CsDyTe₂(10-17) surface in No. 166
functional: DFT-r2SCAN
E_surf: 0.30 J/m^2

Mg₂SbI in No. 122
functional: r2SCAN+rVV10
magnetic moment: 0.00 μB per atom

TlIn₂O₄(111) surface in No. 227
functional: DFT-r2SCAN
E_surf: 0.75 J/m^2

VW₄Ge₂Si in No. 140
functional: DFT-PBEsol
magnetic moment: 0.00 μB per atom

La₃SnO(110) surface in No. 221
functional: r2SCAN+rVV10
WF: 2.52 eV

InAl₃S₄ in No. 10
functional: r2SCAN+rVV10
modulus of rigidity (G): 16 GPa
Young's modulus E: 40 GPa

Y2ThSiON4 in I4/mcm
functional: DFT-r2SCAN
magnetic moment: 0.00 μB per atom

IrCu₂Be₁₅ in No. 44
functional: DFT-r2SCAN
magnetic moment: 0.00 μB per atom

CrSe2 in Fd-3m
functional: r2SCAN+rVV10
ΔEf: -0.62 eV per atom

K2CdH4 in Pnma, (001) surface
functional: DFT-r2SCAN
ionization energy: 4.43 eV

Mn₂InTaO₆ in No. 146
functional: r2SCANh
ΔEf: -2.39 eV per atom

Pd₅Ge₃(20-1) surface in No. 15
functional: DFT-r2SCAN
E_surf: 1.11 J/m^2

AgCd₂InSe₄ in No. 121
functional: HSE06+D3
magnetic moment: 0.00 μB per atom

Li3CuO3 in P42/mnm
functional: r2SCAN+rVV10
mean atomic volume: 9.4 Å³ per atom

Y4GeTe3 in Cmmm
functional: DFT-r2SCAN
ΔEf: -1.52 eV per atom

Mg₄TeSe₃ in No. 166, start: r²SCAN
functional: G₀W₀@r2SCAN
smallest direct energy gap from single-shot GW with r²SCAN orbitals and eigenvalues: 2.64 eV
energy of the minimum direct gap above Eg in r²SCAN-based G₀W₀: 0.84 eV

BaSr5Al20Si4 in P4/mmm
functional: DFT-r2SCAN
theoretical density: 3.12 g/cc
E_compound − E_competing phases: 38 meV per atom
energy of cohesion: 3.64 eV per atom
density of states at the Fermi level: 0.32 per eV per atom

Hf in P6/mmm, (11-20) surface
functional: DFT-r2SCAN
E_surf: 2.06 J/m^2

Co3Ni2BeGe3 in P63/mmc
functional: DFT-r2SCAN
bulk modulus K: 172 GPa

KMnW₂O₈ in No. 2
functional: DFT-HSE06
theoretical Eg (direct): 3.04 eV

lithium hafnate in No. 15
functional: DFT-HSE06
theoretical bandgap: 6.02 eV

K₂GeAs₂ in No. 72
functional: DFT-r2SCAN
theoretical density: 3.23 g/cc
E_compound − E_competing phases: -30 meV per atom
energy of cohesion: 2.78 eV per atom

Rb₂CuAs(110) surface in No. 63, slab: large
functional: the study of adsorption in HSE06+D4 (starting from r2SCAN+rVV10's structures)
remark: at this coverage
E_ads(H) from HSE06+D4: 0.36 eV

Ta2CBi2 in R-3m
functional: r2SCAN+rVV10
theoretical density: 12.70 g/cc
E_compound − E_competing phases: 173 meV per atom
energy of cohesion: 6.11 eV per atom
density of states at the Fermi level: 0.40 per eV per atom

Zr₈Ru₂N₅ in No. 123
functional: DFT-r2SCAN
magnetic moment: 0.00 μB per atom

Ca₄ZnO₅ in No. 79
functional: DFT-HSE06
ΔEf: -2.64 eV per atom

InGa3Se5 in P3m1, (0001) surface
functional: r2SCAN+rVV10
E_surf: 0.15 J/m^2

Ga₃O(NO₂)₃(NO₃)₄ in No. 146
functional: DFT-r2SCAN
bulk modulus K: 11 GPa

CrNb₄Te₄ in No. 87, without spin polarization
functional: DFT-r2SCAN
theoretical density: 7.42 g/cc
energy of cohesion: 4.64 eV per atom

HfCu₄Si₂ in No. 136
functional: DFT-r2SCAN
bulk modulus K: 162 GPa

HgZn₇S₈ in No. 156, P substitutional on S
functional: the study of a defect (r2SCAN+rVV10, against HSE06's band edges, with one trapped carrier's self-interaction removed)
formation energy of the defect with the Fermi level at mid-gap, under growth conditions that favour it: 1.27 eV

LaOs₂B₂ in No. 180
functional: r2SCAN+rVV10
ΔEf: -0.41 eV per atom